Simulation summary

c-boron nitride, vanadium substituting for B, charge +1, spin 1/2, about D2d symmetry, nucleus: B with 4 N at 1.53 to 1.57 Å, 2.63 Å from the atom with the most spin, mean of 8 alike
functional: r²SCAN on HSE06 geometries
remark: in a test radical the isotropic part was over 25% off the all-electron value
¹¹B Fermi contact term A_iso: 13.4 MHz
¹¹B anisotropic hyperfine constant b (A∥ = a + 2b): 1.71 MHz